First-principles data

the asymmetric 43.2° grain boundary (5 -8 4)/(-10 -2 1) (Σ35) in L12 Ni3Si; r²SCAN (remark: may depend on the cell's size; without spin, though a magnetic state lies lower); radius of the largest interstitial hole, to the nearest nucleus: 1.94 Å
methylated amorphous SiO$_2$ as a model for SiOCH, with 2.8 Si–CH$_3$ nm⁻² and 1.4 OH nm⁻², inhibitor layer of trichloro(propyl)silane (bound by Si(nPr)Cl3 + H* → SiC3H7Cl2* + HCl), 1.45 nm² cell; ωB97M-V//r2SCAN+rVV10 (remark: r2SCAN+rVV10 missed its lab check on layers' densities and losses; another form might fill its gaps; one patch of a glass that a learned potential made; the slab may have a lower form; this layer may not form); reaction energy per added molecule (from 0 to 0.7 per nm²): -0.78 eV; reaction energy per added molecule (from 0.7 to 1.4 per nm²): 0.54 eV
gas-phase reaction AlMe2Cl(py) → AlMe2Cl + pyridine, py: pyridine; a collision-limit estimate on CCSD(T)//PBE0-D3(BJ) (remark: not checked against measurements); log10 of an upper bound on the high-pressure rate constant in s⁻¹ (200 °C): 4.6; log10 of an upper bound on the high-pressure rate constant in s⁻¹ (300 °C): 7.1; log10 of an upper bound on the high-pressure rate constant in s⁻¹ (400 °C): 8.7
surface-hydroxylated m-ZrO$_2$(-111) (4.5 OH_br/nm²), surface Zr atom (bonded to 6 O, and to O of the adsorbate; 1.3 Å below the adsorbate-free surface's top heavy atom) beside the adsorbed product of the step O-Zr(NMe2)3* + H2O → O-Zr(NMe2)2(OH)* + HNMe2 (earlier: Zr(NMe2)4 binds at O-H and loses NMe2 as HNMe2), coverage 0.75 per nm²; PBEsol ΔSCF on r2SCAN+rVV10 geometries (remark: its lab check passed, but had no case like this; its calibration, in a metal, may not carry over; the product may have lower forms; less sure for a transition metal in a compound); core-level Zr 3d5/2 binding energy (from the vacuum level of the adsorbate-free surface, calibrated to one measured line): 186.04 eV
Zn on Os(0001) in pseudomorphic registry, 3 monolayers; r2SCAN+rVV10; work function: 4.54 eV; shortest distance from the first layer to substrate Os: 2.68 Å; Bader charge per atom of the first layer: 0.15 e; magnitude of the top layer's Hirshfeld spin moment per atom: 0.00 μB
precursor complex for gas-phase conversion of SiCl$_3$(CH$_2$CH$_2$CH$_3$) and Si(OSiH$_3$)$_3$ into SiCl$_2$(CH$_2$CH$_2$CH$_3$) and SiCl(OSiH$_3$)$_3$, doublet; second reactant: a molecular model of an E′ centre, which is a threefold Si with an unpaired electron; surface modeled: silica; ωB97M-V//ωB97X-D3(BJ) (remark: not checked against measurements); enthalpy at 298 K relative to the separated reactants: -25.6 kJ/mol
wurtzite GaN alloyed with Zn at 2.08% of the metal sites and O at 2.08% of the non-metal sites, stress-free, one quasi-random Ga47ZnN47O cell; r²SCAN (remark: not checked against measurements); electromechanical coupling kt²: 1.4 %
unpassivated, adsorbate-free Ge(001) surface, 2×1, reaction AsH2C(CH3)3(g) → AsHC(CH3)3* + H* (dissociative adsorption) at the two atoms of one dimer (bare Ge and bare Ge), 2.56 nm² cell; rev-vdW-DF2//r2SCAN+rVV10 (remark: r2SCAN+rVV10 missed its lab check on barriers); activation barrier (from the adsorbed state): 0.70 eV; transition-state energy (relative to the separated reactants): -0.32 eV; reverse barrier: 1.19 eV